ωB97M(2)//PBE0-D3(BJ) predicts that the gas-phase reaction Ti(SMe)4 → Ti(SMe)3 + SMe (remark: not checked against measurements) has a BDE_298 of 305.2 kJ/mol.
hybrid DFT (HSE06) gives B on Si's site next to interstitial Cu in alpha-quartz SiO2 [P3221] (charge -1, spin 1/2, about C2 symmetry, nucleus: O with 2 Si at 1.61 to 1.62 Å, 3.39 Å from the atom with the most spin, mean of 2 alike) (remark: this charge is never the stable one) a ¹⁷O Fermi contact term of -5.67 MHz, an electron–nuclear dipolar coupling constant T for ¹⁷O (A∥ = A$_{iso}$ + 2T) of -0.72 MHz, a nuclear quadrupole coupling constant of ¹⁷O of -5.47 MHz, an electric field gradient asymmetry parameter of 0.15, a net unpaired spin inside the atomic Voronoi polyhedron of 0.010 electrons and a net s-electron spin within the atom's projector augmented-wave sphere of 0.001 electrons.
optB88-vdW on rev-vdW-DF2 geometries predicts that an ordered monolayer of the phosphonic acid C11H25O3P (R-PO(OH)2 → RPO3H* + ½ H2, R = undecyl) on bare TiN(100) (4.48 molecules per nm², 2 per cell) (remark: not checked against measurements) has an energy change per molecule on reaction of the gas with the uncoated surface (negative if energy is released) of -4.51 eV.
r²SCAN+rVV10//rev-vdW-DF2 predicts that Si$_{2}$* dissociation to 2 Si* on Mo(321) (remark: the same calculation in rev-vdW-DF2 missed its lab check; an adsorbate's atoms are at most weakly bonded to each other) has an activation energy from the adsorbed reactant of 0.45 eV.
optB88-vdW//rev-vdW-DF2 predicts that the dissociation of adsorbed Al(N(CH$_{3}$)$_{2}$)Cl$_{2}$ into adsorbed Al(N(CH$_{3}$)$_{2}$)Cl and Cl on Al/Ir-terminated IrAl(110) (remark: the same calculation in rev-vdW-DF2 missed its lab check) has an activation energy from the adsorbed reactant of 0.31 eV and an apparent activation barrier, referenced to the gas-phase reactant of -2.30 eV.
r²SCAN+rVV10 gives butanal adsorbed on amorphous Si3N4 with 4.3 NH2 and 4.3 NH per nm² (adsorbed as the whole molecule, 0.86 per square nanometre) (remark: one small patch, and a learned potential made the glass; the surface is metastable, as it has a lower form; at best metastable, as a reacted form is lower in r2SCAN+rVV10) an E$_{def}$(surface) of 1.45 eV, an adsorbate contribution to the deformation energy of 1.88 eV, an interaction energy of the deformed adsorbate and surface of -4.13 eV and a nonlocal dispersion contribution to the adsorption energy of -0.38 eV.
DFT-PBEsol gives a random distribution of rhodium vacancies in RhAl [Pm$\bar{3}$m, No. 221] (6.1 defects per 100 lattice sites, i.e. 12% of the Rh sublattice) a Fermi-level DOS per atom of 0.24 states/(eV atom).
HSE06 on r²SCAN geometries predicts that an O atom (bonded to 1 In and 2 Zn; 2.67 Å from the defect) at an O vacancy (charge +2; the missing O was bonded to 1 In, 1 Ga and 1 Zn; nearest metals Ga at 2.1 Å, Zn at 2.1 Å, In at 2.5 Å, Ga at 3.0 Å and Zn at 3.4 Å) in a-InGaZnO$_{4}$ (remark: such values missed their lab check; a learned potential made the glass) has a ¹⁷O C_Q of 5.31 MHz.
rev-vdW-DF2 predicts that BH$_{2}$ adsorbed on the Ru (10$\bar{1}$1) facet has an adsorbate net charge from Bader charge analysis of -0.25 e, an adsorbate-induced work function change, one adsorbate per 0.93 nm² of -0.09 eV and an ω$_{max}$ of the adsorbate (harmonic) of 1860 cm⁻¹.
DFT (r2SCAN) gives an O atom (bonded to 4 In; 3.60 Å from the defect) at interstitial H (charge -1; as a hydroxyl; nearest metals Zn at 2.3 Å, In at 2.5 Å, Ga at 2.6 Å, In at 2.8 Å and In at 3.4 Å) in amorphous 3:2:1 indium-gallium-zinc oxide (remark: such values missed their lab check; a learned potential made the glass; it may ionize in a larger cell; metals trap two of the electrons, and in HSE06 such forms are almost never as stable as charge +1) a ¹⁷O C_Q of 2.38 MHz and a quadrupolar asymmetry parameter η$_{Q}$ of 0.63.
PBEsol on rescaled r²SCAN geometries predicts that H at a vacancy trap site in Ti [P6$_{3}$/mmc, No. 194] (H adjacent to 5 Ti) has a binding energy of interstitial hydrogen to the vacancy excluding ZPE (positive for attraction) of 0.23 eV and a H–vacancy binding energy (relative to interstitial H, positive for attraction, with r2SCAN ZPE correction) of 0.22 eV.
HISS predicts that Ru$_{Ga}$ in zinc-blende GaP (net magnetization 2 μB (q = -1), 3 μB (q = -2)) (remark: the spin is unsure; this method missed its lab check) has an ε(−/2−) − E$_{v}$ of 2.02 eV and an E$_{c}$ − ε(−/2−) of 0.53 eV.